Calculated properties

Compound  System  Theory  Remark  Effective Hubbard correlation energy U of the defect [eV]
peroxo species hosting self-trapped holes (charge state +2) in amorphous In-Ga-Zn-O (cation composition 1:4:1)  on atoms within a few Å of an O site at the VBM, initially bonded to Ga (1.82 Å), Zn (2.00 Å) and In (2.12 Å)  DFT-HSE06  a learned potential made the glass; not checked against measurements, and a related check on crystals missed; a single hole may be bound too weakly; one site in one model  -0.16
nitrogen incorporated in place of oxygen in an amorphous In-Ga-O network (In-to-Ga ratio of 2 to 1)  at the oxygen site bound to gallium at 1.92 and 1.93 Å and to indium at 2.12 and 2.17 Å prior to defect formation  DFT-r2SCAN  a learned potential made the glass; not checked against measurements, and a related check on crystals missed; a single hole may be bound too weakly; one site in one model  0.03